Compound	Case	Theory	Bader net atomic charge on the reacting Au atom, transition state [e]	Bader net atomic charge on the reacting Mo atom, transition state [e]	Bader net atomic charge on the reacting Cl atom, transition state [e]
unpassivated Au(111) surface	reaction MoCl5 → MoCl4* + Cl* (dissociative adsorption), 1.16 nm² cell	r²SCAN+rVV10	-0.20	1.67	-0.43